harmonic transition-state theory on RPBE//rev-vdW-DF2 predicts that the reaction SiH3N(CH3)2* → N(CH3)2* + SiH3* on Si-terminated tetragonal MoSi2(112) precovered with 4.0 N(CH3)2 per nm² (1.24 nm² cell) (remark: the surface itself rearranges; DFT didn't follow the whole path; may be too fast, as any rise to the separated fragments isn't counted; the reactant is unbound in this method, so this means little) has a log₁₀ of the forward rate constant k_f (s⁻¹) at 200 °C of -25.1, a log₁₀ of the forward rate constant k_f (s⁻¹) at 300 °C of -19.0 and a log₁₀ of the forward rate constant k_f (s⁻¹) at 400 °C of -14.7.
harmonic transition-state theory on r²SCAN+rVV10//rev-vdW-DF2 gives the dissociation of adsorbed HCO into adsorbed CO and H on Rh(100) (remark: the same calculation in rev-vdW-DF2 missed its lab check on barriers) a log₁₀ of the forward rate constant k_f (s⁻¹) at 200 °C of 9.8, a log₁₀ of the forward rate constant k_f (s⁻¹) at 300 °C of 10.5, a log₁₀ of the forward rate constant k_f (s⁻¹) at 400 °C of 11.0 and a log₁₀(k_−1/s⁻¹), reverse step, per site with θ = 1 for each reacting adsorbate, T = 300 °C of 2.5.
harmonic transition-state theory on RPBE//rev-vdW-DF2 gives the SiHCl3* → SiHCl2* + Cl* step on Si-terminated Mo3Si(110) at a N(CH3)2 precoverage of 3.7 nm⁻² (surface cell area 1.35 nm²) (remark: the barrier may be too high, as the path starts above the reactants' lowest state; the search may have missed a lower arrangement of the layer; a lower path may have been missed; DFT didn't follow the whole path; the reactant is unbound in this method, so this means little) a log₁₀ of the forward rate constant k_f (s⁻¹) at 200 °C of -11.5, a log₁₀ of the forward rate constant k_f (s⁻¹) at 300 °C of -7.5 and a log₁₀ of the forward rate constant k_f (s⁻¹) at 400 °C of -4.7.
harmonic transition-state theory on r²SCAN+rVV10//rev-vdW-DF2 gives the dissociation of adsorbed CH3CH2CH2CH into adsorbed CH3CH2CH2C and H on Ir(100) (remark: the same calculation in rev-vdW-DF2 missed its lab check on barriers) a log₁₀ of the forward rate constant k_f (s⁻¹) at 200 °C of 12.9, a log₁₀ of the forward rate constant k_f (s⁻¹) at 300 °C of 12.9, a log₁₀ of the forward rate constant k_f (s⁻¹) at 400 °C of 12.8 and a log₁₀(k_−1/s⁻¹), reverse step, per site with θ = 1 for each reacting adsorbate, T = 300 °C of 3.3.
harmonic transition-state theory on RPBE//rev-vdW-DF2 predicts that the reaction Sc(acac)3* → Sc(acac)2* + acac* on Al/Sc-terminated Al3Sc(111) precovered with 6.9 H per nm² (2.03 nm² cell, acac: acetylacetonate) (remark: the search may have missed a lower arrangement of the layer; DFT didn't follow the whole path; may be too fast, as any rise to the separated fragments isn't counted; the reactant is unbound in this method, so this means little) has a log₁₀ of the forward rate constant k_f (s⁻¹) at 200 °C of 5.9, a log₁₀ of the forward rate constant k_f (s⁻¹) at 300 °C of 7.3 and a log₁₀ of the forward rate constant k_f (s⁻¹) at 400 °C of 8.3.
harmonic transition-state theory on optB88-vdW//rev-vdW-DF2 predicts that the Si2H6* → SiH3SiH2* + H* step on Si-terminated NiSi2(111) at a PF3 precoverage of 1.7 nm⁻² (surface cell area 1.15 nm²) (remark: the same calculation in rev-vdW-DF2 missed its lab check on clean surfaces' barriers) has a log₁₀ of the forward rate constant k_f (s⁻¹) at 200 °C of 6.3, a log₁₀ of the forward rate constant k_f (s⁻¹) at 300 °C of 7.3, a log₁₀ of the forward rate constant k_f (s⁻¹) at 400 °C of 8.0 and a log₁₀ of the reaction probability per gas-surface collision at 300 °C, without blocking by the layer of -3.4.
harmonic transition-state theory on r²SCAN+rVV10//rev-vdW-DF2 gives the reaction Al(N(CH3)2)3* → Al(N(CH3)2)2* + N(CH3)2* on Al/Ni-terminated NiAl(110) precovered with 3.0 (EtCp) per nm² (surface cell area 1.64 nm²) (remark: the same calculation in rev-vdW-DF2 missed its lab check on clean surfaces' barriers; it may split as it lands; the layer rearranges into a higher form than its reference, and a lower one may exist; may be too fast, as any rise to the separated fragments isn't counted) a log₁₀ of the forward rate constant k_f (s⁻¹) at 200 °C of -11.2, a log₁₀ of the forward rate constant k_f (s⁻¹) at 300 °C of -7.7 and a log₁₀ of the forward rate constant k_f (s⁻¹) at 400 °C of -5.2.
harmonic transition-state theory on r²SCAN+rVV10//rev-vdW-DF2 predicts that NH3(ads) → NH2(ads) + H(ads) on Mo(321) at an I precoverage of 6.3 nm⁻² (surface cell area 1.11 nm²) (remark: the same calculation in rev-vdW-DF2 missed its lab check on clean surfaces' barriers; the barrier may be too high, as the path starts above the reactants' lowest state; the layer rearranges into a higher form than its reference, and a lower one may exist) has a log₁₀ of the forward rate constant k_f (s⁻¹) at 200 °C of 1.9, a log₁₀ of the forward rate constant k_f (s⁻¹) at 300 °C of 3.6, a log₁₀ of the forward rate constant k_f (s⁻¹) at 400 °C of 4.9 and a log₁₀(k_−1/s⁻¹), reverse step, per site with θ = 1 for each reacting adsorbate, T = 300 °C of -3.3.
harmonic transition-state theory on optB88-vdW//rev-vdW-DF2 predicts that SiH2Cl2* → SiH2Cl* + Cl* on I-precovered, Si-terminated TaSi2(10-12) (6.5 I/nm²) (surface cell area 1.53 nm²) (remark: the same calculation in rev-vdW-DF2 missed its lab check on clean surfaces' barriers; the surface itself rearranges; an adsorbed state may be short-lived; it may split as it lands; the layer rearranges into a higher form than its reference, and a lower one may exist; the search may have missed a lower arrangement of the layer) has a log₁₀ of the forward rate constant k_f (s⁻¹) at 200 °C of -10.8, a log₁₀ of the forward rate constant k_f (s⁻¹) at 300 °C of -7.0 and a log₁₀ of the forward rate constant k_f (s⁻¹) at 400 °C of -4.3.
harmonic transition-state theory on RPBE//rev-vdW-DF2 predicts that Co(acac)3 + O → Co(CH3C(O)CHC(CH2)O)(acac)2 + OH (reactants and products adsorbed on Co(0001)) (acac: acetylacetonate) (remark: the barrier may be far too high, as the path may not begin at the reactant's lowest pose; only an estimate, as no saddle converged) has a lg(k_f/s⁻¹) at 200 °C, site-normalised, unit coverages of 3.1, a lg(k_f/s⁻¹) at 300 °C, site-normalised, unit coverages of 4.8, a lg(k_f/s⁻¹) at 400 °C, site-normalised, unit coverages of 6.0 and a log₁₀(k_−1/s⁻¹), reverse step, per site with θ = 1 for each reacting adsorbate, T = 300 °C of 5.7.
harmonic transition-state theory on rev-vdW-DF2 gives the reaction TaCp(NH)* → Ta(Cp)* + NH* on N-terminated ε-TaN(10-11) (remark: this method missed its lab check on barriers; no saddle was found on the path) a log₁₀ of the forward rate constant k_f (s⁻¹) at 200 °C of 8.1, a log₁₀ of the forward rate constant k_f (s⁻¹) at 300 °C of 9.1, a log₁₀ of the forward rate constant k_f (s⁻¹) at 400 °C of 9.9 and a log₁₀(k_−1/s⁻¹), reverse step, per site with θ = 1 for each reacting adsorbate, T = 300 °C of 9.2.
harmonic transition-state theory on r²SCAN+rVV10//rev-vdW-DF2 predicts that the reaction Ru(C2H5)Cp(CO)2* + O* → Ru(cyclo[CCHCHCHCH])(C2H5)(CO)2* + OH* on Ru(0001) precovered with 5.0 O per nm² (1.59 nm² cell) (remark: the same calculation in rev-vdW-DF2 missed its lab check on clean surfaces' barriers; may be too fast, as any rise to the separated fragments isn't counted) has a lg(k_f/s⁻¹) at 200 °C, site-normalised, unit coverages of 3.0, a lg(k_f/s⁻¹) at 300 °C, site-normalised, unit coverages of 4.6 and a lg(k_f/s⁻¹) at 400 °C, site-normalised, unit coverages of 5.8.
harmonic transition-state theory on optB88-vdW//rev-vdW-DF2 gives the cleavage of CCO* into C2* and O* on Al/Cu-terminated η2-CuAl(001) (setting with b shortest and a longest) (remark: the same calculation in rev-vdW-DF2 missed its lab check on barriers; the surface itself rearranges) a log₁₀ of the forward rate constant k_f (s⁻¹) at 200 °C of 5.3, a log₁₀ of the forward rate constant k_f (s⁻¹) at 300 °C of 6.5, a log₁₀ of the forward rate constant k_f (s⁻¹) at 400 °C of 7.4 and a log₁₀(k_−1/s⁻¹), reverse step, per site with θ = 1 for each reacting adsorbate, T = 300 °C of 1.8.
harmonic transition-state theory on r²SCAN+rVV10//rev-vdW-DF2 gives scission of surface-bound Ru(CH3)Cl3 into surface-bound RuCl3 and CH3 on the Al/Ru termination of RuAl(110) (remark: the same calculation in rev-vdW-DF2 missed its lab check on barriers; the slab's lower magnetic state isn't used) a log₁₀ of the forward rate constant k_f (s⁻¹) at 200 °C of 5.8, a log₁₀ of the forward rate constant k_f (s⁻¹) at 300 °C of 7.1, a log₁₀ of the forward rate constant k_f (s⁻¹) at 400 °C of 8.0 and a log₁₀(k_−1/s⁻¹), reverse step, per site with θ = 1 for each reacting adsorbate, T = 300 °C of 9.9.
harmonic transition-state theory on RPBE//rev-vdW-DF2 predicts that the reaction cyclo[C(CH2CH3)(Si)CHCHCHCH]* → (EtCp)* + Si* on Co/Si-terminated CoSi2(110) has a log₁₀ of the forward rate constant k_f (s⁻¹) at 200 °C of 4.9, a log₁₀ of the forward rate constant k_f (s⁻¹) at 300 °C of 6.3, a log₁₀ of the forward rate constant k_f (s⁻¹) at 400 °C of 7.3 and a log₁₀(k_−1/s⁻¹), reverse step, per site with θ = 1 for each reacting adsorbate, T = 300 °C of 8.3.
harmonic transition-state theory on RPBE//rev-vdW-DF2 predicts that the reaction Rh(CH2CHCH2)(CO)2* → Rh(CH2CHCH2)(CO)* + CO* on Si-terminated MnP-type RhSi(011) (axes b < a < c) precovered with 7.6 I per nm² (surface cell area 1.58 nm²) (remark: an adsorbed state may be short-lived; may be too fast, as any rise to the separated fragments isn't counted; the reactant is unbound in this method, so this means little) has a log₁₀ of the forward rate constant k_f (s⁻¹) at 200 °C of 1.3, a log₁₀ of the forward rate constant k_f (s⁻¹) at 300 °C of 3.5 and a log₁₀ of the forward rate constant k_f (s⁻¹) at 400 °C of 5.0.
harmonic transition-state theory on optB88-vdW//rev-vdW-DF2 predicts that the TiSi2(131) surface step SiBrCl3(ad) → SiBrCl2(ad) + Cl(ad) (Strukturbericht C54, Si/Ti-terminated, cell edges a < b < c) (remark: the same calculation in rev-vdW-DF2 missed its lab check on barriers) has a log₁₀ of the forward rate constant k_f (s⁻¹) at 200 °C of 12.7, a log₁₀ of the forward rate constant k_f (s⁻¹) at 300 °C of 12.7, a log₁₀ of the forward rate constant k_f (s⁻¹) at 400 °C of 12.7, a log₁₀(k_−1/s⁻¹), reverse step, per site with θ = 1 for each reacting adsorbate, T = 300 °C of -10.1 and a log10 of the probability of reaction per surface impingement from the gas at 300 °C of 0.0.
harmonic transition-state theory on r²SCAN+rVV10//rev-vdW-DF2 predicts that dissociation of adsorbed C2H4 into 2 adsorbed CH2 on the Al-terminated Ni2Al3(10-11) surface (remark: the same calculation in rev-vdW-DF2 missed its lab check on barriers) has a log₁₀ of the forward rate constant k_f (s⁻¹) at 200 °C of -5.0, a log₁₀ of the forward rate constant k_f (s⁻¹) at 300 °C of -1.8, a log₁₀ of the forward rate constant k_f (s⁻¹) at 400 °C of 0.4, a log₁₀(k_−1/s⁻¹), reverse step, per site with θ = 1 for each reacting adsorbate, T = 300 °C of -4.6 and a log10 of the probability of reaction per surface impingement from the gas at 300 °C of -3.2.
harmonic transition-state theory on RPBE//rev-vdW-DF2 gives Al(CH3)2Cl* → Al(CH3)2* + Cl* on Al/Co-terminated CoAl(110) with 6.6 preadsorbed CO per nm² (surface cell area 0.91 nm²) (remark: may be too fast, as any rise to the separated fragments isn't counted; the reactant is unbound in this method, so this means little) a log₁₀ of the forward rate constant k_f (s⁻¹) at 200 °C of 4.2, a log₁₀ of the forward rate constant k_f (s⁻¹) at 300 °C of 5.6 and a log₁₀ of the forward rate constant k_f (s⁻¹) at 400 °C of 6.7.
harmonic transition-state theory on r²SCAN+rVV10//rev-vdW-DF2 gives AlCl3* → AlCl2* + Cl* on Al/Rh-terminated RhAl(110) with 3.0 preadsorbed CH2CHCH2 per nm² (surface cell area 1.01 nm²) (remark: the same calculation in rev-vdW-DF2 missed its lab check on clean surfaces' barriers; may be too fast, as any rise to the separated fragments isn't counted) a log₁₀ of the forward rate constant k_f (s⁻¹) at 200 °C of 5.3, a log₁₀ of the forward rate constant k_f (s⁻¹) at 300 °C of 6.6, a log₁₀ of the forward rate constant k_f (s⁻¹) at 400 °C of 7.6 and a log₁₀ of the reaction probability per gas-surface collision at 300 °C, without blocking by the layer of 0.0.
harmonic transition-state theory on RPBE//rev-vdW-DF2 gives the reaction TiF4* + H* → TiF3* + HF* on Al-terminated Al3Ti(110) precovered with 17.1 H per nm² (1.4 nm² cell) (remark: the layer rearranges into a higher form than its reference, and a lower one may exist; the search may have missed a lower arrangement of the layer; the barrier may be too low, as DFT didn't follow the whole path; a lower path may have been missed; a lower minimum lies just before the saddle; only an estimate, as no saddle converged; may be too fast, as any rise to the separated fragments isn't counted) a lg(k_f/s⁻¹) at 200 °C, site-normalised, unit coverages of -11.4, a lg(k_f/s⁻¹) at 300 °C, site-normalised, unit coverages of -7.2 and a lg(k_f/s⁻¹) at 400 °C, site-normalised, unit coverages of -4.2.
harmonic transition-state theory on optB88-vdW//rev-vdW-DF2 gives the surface step Si3H8* → SiH3SiHSiH3* + H* on the Ni termination of δ-Ni2Si(100) (cell axes b < a < c) covered beforehand with 2.9 PF3 per nm² (surface cell area 1.05 nm²) (remark: the same calculation in rev-vdW-DF2 missed its lab check on clean surfaces' barriers; the layer rearranges into a higher form than its reference, and a lower one may exist; an adsorbate has partly split; it may split as it lands) a log₁₀ of the forward rate constant k_f (s⁻¹) at 200 °C of 12.0, a log₁₀ of the forward rate constant k_f (s⁻¹) at 300 °C of 12.2 and a log₁₀ of the forward rate constant k_f (s⁻¹) at 400 °C of 12.4.
harmonic transition-state theory on rev-vdW-DF2 gives the reaction Al(C2H5)3* → Al(C2H5)2* + C2H5* on Al-terminated γ-TiAl(110) precovered with 17.5 F per nm² (surface cell area 1.37 nm²) (remark: this method missed its lab check on clean surfaces' barriers; the surface itself rearranges; the layer has a lower arrangement that the search missed; the barrier may be too high, as the path starts above the reactants' lowest state; the search may have missed a lower arrangement of the layer; may include a further rebuilding of the surface; may be too fast, as any rise to the separated fragments isn't counted) a log₁₀ of the forward rate constant k_f (s⁻¹) at 200 °C of 4.1, a log₁₀ of the forward rate constant k_f (s⁻¹) at 300 °C of 5.5 and a log₁₀ of the forward rate constant k_f (s⁻¹) at 400 °C of 6.5.
harmonic transition-state theory on optB88-vdW//rev-vdW-DF2 predicts that SiH3CH3* → SiH2CH3* + H* on Ni/Si-terminated NiSi(111) with 2.6 preadsorbed PF3 per nm² (surface cell area 1.16 nm²) (remark: the same calculation in rev-vdW-DF2 missed its lab check on clean surfaces' barriers) has a log₁₀ of the forward rate constant k_f (s⁻¹) at 200 °C of 5.5, a log₁₀ of the forward rate constant k_f (s⁻¹) at 300 °C of 6.6, a log₁₀ of the forward rate constant k_f (s⁻¹) at 400 °C of 7.3 and a log₁₀ of the reaction probability per gas-surface collision at 300 °C, without blocking by the layer of -5.3.
harmonic transition-state theory on RPBE//rev-vdW-DF2 gives the reaction Cu(iPr-amd)* → Cu* + iPr-amd* on Al-terminated θ-CuAl2(001) precovered with 2.7 CH3CH(CH2)CH3 per nm² (1.83 nm² cell, iPr-amd: N,N'-diisopropylacetamidinate) (remark: the surface itself rearranges; the layer rearranges into a lower form than its reference; counts from the reactant's rearranged layer; the search may have missed a lower arrangement of the layer; may be too fast, as any rise to the separated fragments isn't counted) a log₁₀ of the forward rate constant k_f (s⁻¹) at 200 °C of 1.8, a log₁₀ of the forward rate constant k_f (s⁻¹) at 300 °C of 3.6 and a log₁₀ of the forward rate constant k_f (s⁻¹) at 400 °C of 4.9.
harmonic transition-state theory on optB88-vdW//rev-vdW-DF2 predicts that the reaction Si2H6* → 2 SiH3* on Ru/Si-terminated CsCl-type RuSi(110) precovered with 6.2 CO per nm² (surface cell area 0.97 nm²) (remark: the same calculation in rev-vdW-DF2 missed its lab check on clean surfaces' barriers; an adsorbate has partly split; an adsorbed state may be short-lived; it may split as it lands) has a log₁₀ of the forward rate constant k_f (s⁻¹) at 200 °C of 6.5, a log₁₀ of the forward rate constant k_f (s⁻¹) at 300 °C of 7.6 and a log₁₀ of the forward rate constant k_f (s⁻¹) at 400 °C of 8.4.
harmonic transition-state theory on RPBE//rev-vdW-DF2 gives hydrogen transfer from adsorbed Hf(CH3)2 to the Si-terminated HfSi(210) surface (b < c < a setting) to form adsorbed Hf(CH2)(CH3) a log₁₀ of the forward rate constant k_f (s⁻¹) at 200 °C of 2.4, a log₁₀ of the forward rate constant k_f (s⁻¹) at 300 °C of 4.2, a log₁₀ of the forward rate constant k_f (s⁻¹) at 400 °C of 5.5 and a log₁₀(k_−1/s⁻¹), reverse step, per site with θ = 1 for each reacting adsorbate, T = 300 °C of 9.6.
harmonic transition-state theory on rev-vdW-DF2 gives the reaction Co(iPr-amd)2* → Co(CH3CH(CH2)NC(CH3)NCH(CH3)CH3)(iPr-amd)* + H* on Co/Si-terminated CoSi(100) precovered with 0.6 iPr-amd per nm² (1.56 nm² cell, iPr-amd: N,N'-diisopropylacetamidinate) (remark: this method missed its lab check on clean surfaces' barriers; an adsorbed state may be short-lived; the barrier may be far too high, as the path may not begin at the reactant's lowest pose; may be too fast, as any rise to the separated fragments isn't counted) a log₁₀ of the forward rate constant k_f (s⁻¹) at 200 °C of -2.2, a log₁₀ of the forward rate constant k_f (s⁻¹) at 300 °C of 0.2 and a log₁₀ of the forward rate constant k_f (s⁻¹) at 400 °C of 2.0.
harmonic transition-state theory on rev-vdW-DF2 gives the reaction cyclo[C(O)CCH2CH2CHCCH2CH2]* + O* → cyclo[C(O)CCHCH2CHCCH2CH2]* + OH* on Pt(111) (remark: this method missed its lab check on barriers) a lg(k_f/s⁻¹) at 200 °C, site-normalised, unit coverages of 3.6, a lg(k_f/s⁻¹) at 300 °C, site-normalised, unit coverages of 5.2, a lg(k_f/s⁻¹) at 400 °C, site-normalised, unit coverages of 6.4 and a log₁₀(k_−1/s⁻¹), reverse step, per site with θ = 1 for each reacting adsorbate, T = 300 °C of 0.8.
harmonic transition-state theory on optB88-vdW//rev-vdW-DF2 gives the reaction Si2Cl6* → SiCl2SiCl3* + Cl* on Si-terminated PtSi(011) (axes b < a < c) precovered with 15.8 Si per nm² (1.58 nm² cell) (remark: the same calculation in rev-vdW-DF2 missed its lab check on clean surfaces' barriers; the search may have missed a lower arrangement of the layer; DFT didn't follow the whole path; may be too fast, as any rise to the separated fragments isn't counted) a log₁₀ of the forward rate constant k_f (s⁻¹) at 200 °C of 6.9, a log₁₀ of the forward rate constant k_f (s⁻¹) at 300 °C of 7.8, a log₁₀ of the forward rate constant k_f (s⁻¹) at 400 °C of 8.5 and a log10 of the probability of reaction per surface impingement from the gas at 300 °C of -3.0.